gadolinium orthoferrite (GdFeO3) by r²SCAN+rVV10 (remark: the highest polar mode's) -> TO phonon frequency at Γ 542 cm⁻¹
silicon pyrophosphate (SiP2O7) (Pa-3, cubic) by B3LYP (remark: the highest polar mode's) -> TO phonon frequency at Γ 1205 cm⁻¹
zinc-blende InSb (F-43m) by DFT-PBEsol -> TO phonon frequency at Γ 173 cm⁻¹ [expt.: zone-centre TO phonon = 179 cm⁻¹ (single crystal, 298 K, substrate, Raman scattering)]
cubic boron arsenide (F-43m, cubic) by r²SCAN+D4 -> TO phonon frequency at Γ 706 cm⁻¹ [expt.: zone-centre TO phonon = 704 cm⁻¹ (zincblende, 11B-dominated mode in natural-isotope BAs, no LO-TO splitting observed, Raman spectroscopy)]
wurtzite cadmium selenide (P6_3mc, hexagonal) by RPBE (remark: the highest polar mode's) -> TO phonon frequency at Γ 146 cm⁻¹ [expt.: zone-centre TO phonon = 169.1 cm⁻¹ (wurtzite, A1, Raman)]
SrFe12O19 (P63/mmc) by PBE+U (remark: the highest polar mode's) -> TO phonon frequency at Γ 643 cm⁻¹
TmPO4 (I41/amd) by DFT-r2SCAN (remark: the highest polar mode's) -> TO phonon frequency at Γ 1064 cm⁻¹
B1 rubidium fluoride by vdW-DF-cx -> TO phonon frequency at Γ 150 cm⁻¹ [expt.: zone-centre TO phonon = 154 cm⁻¹ (table mostly at 300 K)]
layered LCO by DFT (LDA) (remark: the highest polar mode's) -> TO phonon frequency at Γ 563 cm⁻¹
B1 magnesium sulphide by r²SCAN+D4 -> TO phonon frequency at Γ 244 cm⁻¹ [expt.: zone-centre TO phonon = 237 cm⁻¹ (NaCl type)]
rock-salt lead(II) selenide (Fm-3m, cubic) by optB88-vdW -> TO phonon frequency at Γ 42.3 cm⁻¹ [expt.: zone-centre TO phonon = 44 cm⁻¹ (300 K)]
sulvanite Cu3VS4 by HSEsol (remark: the highest polar mode's) -> TO phonon frequency at Γ 473 cm⁻¹
CsCl-type CsI (Pm-3m) by BLYP -> TO phonon frequency at Γ 35.6 cm⁻¹ [expt.: zone-centre TO phonon = 64.2 cm⁻¹ (CsCl type, infrared absorption)]
CsCl-type thallium(I) bromide by r²SCAN+D3 -> TO phonon frequency at Γ 40.6 cm⁻¹ [expt.: zone-centre TO phonon = 43 cm⁻¹ (table mostly at 300 K)]
Cr2O3 (R-3c) by RPBE (remark: the highest polar mode's) -> TO phonon frequency at Γ 560 cm⁻¹
rock-salt AgBr (Fm-3m) by SCAN -> TO phonon frequency at Γ 83.3 cm⁻¹ [expt.: zone-centre TO phonon = 80 cm⁻¹ (infrared reflectivity oscillator fit)]
Cs2SnI6 (Fm-3m) by DFT-HSE06 (remark: the highest polar mode's) -> TO phonon frequency at Γ 163 cm⁻¹
rock-salt silver(I) fluoride (Fm-3m, cubic) by DFT-PBEsol -> TO phonon frequency at Γ 189 cm⁻¹ [expt.: zone-centre TO phonon = 5.1 THz (NaCl structure)]
diamond-cubic Ge (Fd-3m) by optB86b-vdW -> TO phonon frequency at Γ 280 cm⁻¹, long-wavelength LO phonon frequency ω_LO 280 cm⁻¹ [expt.: zone-centre TO phonon = 298 cm⁻¹, zone-centre LO phonon = 301 cm⁻¹ (300 K)]
rock-salt PbTe (Fm-3m) by OFR2 -> TO phonon frequency at Γ 38.9 cm⁻¹ [expt.: zone-centre TO phonon = 32 cm⁻¹]
perovskite KMgF3 (Pm-3m) by SCAN (remark: the highest polar mode's) -> TO phonon frequency at Γ 498 cm⁻¹
zinc-blende AlAs (F-43m) by r²SCANh -> TO phonon frequency at Γ 361 cm⁻¹ [expt.: zone-centre TO phonon = 361 cm⁻¹]
nantokite (cuprous chloride) by RPBE -> TO phonon frequency at Γ 98.0 cm⁻¹ [expt.: zone-centre TO phonon = 181 cm⁻¹ (single crystal)]
scheelite-type strontium molybdate (I4_1/a, tetragonal) by HSEsol (remark: the highest polar mode's) -> TO phonon frequency at Γ 837 cm⁻¹
tiemannite (mercuric selenide) by BEEF-vdW -> TO phonon frequency at Γ 103 cm⁻¹ [expt.: zone-centre TO phonon = 121 cm⁻¹ (cubic)]
SrBi2Nb2O9 (Cmc21) by r²SCAN0 (remark: the highest polar mode's) -> TO phonon frequency at Γ 929 cm⁻¹
rock-salt potassium fluoride by optB86b-vdW -> TO phonon frequency at Γ 192 cm⁻¹ [expt.: zone-centre TO phonon = 190 cm⁻¹ (cubic)]
HgTe (F-43m) by r²SCAN+rVV10 -> TO phonon frequency at Γ 106 cm⁻¹ [expt.: zone-centre TO phonon = 14.6 meV (zincblende, 4 K)]
ilmenite-type cobalt(II) titanate by revPBE (remark: the highest polar mode's) -> TO phonon frequency at Γ 623 cm⁻¹
zinc cobaltite (ZnCo2O4) (Fd-3m, cubic) by r²SCAN+rVV10 (remark: the highest polar mode's) -> TO phonon frequency at Γ 673 cm⁻¹
YAG (yttrium aluminum garnet) (Ia-3d, cubic) by DFT-PBEsol (remark: the highest polar mode's) -> TO phonon frequency at Γ 775 cm⁻¹
LiNiPO4 (Pnma) by DFT (LDA) (remark: the highest polar mode's) -> TO phonon frequency at Γ 1097 cm⁻¹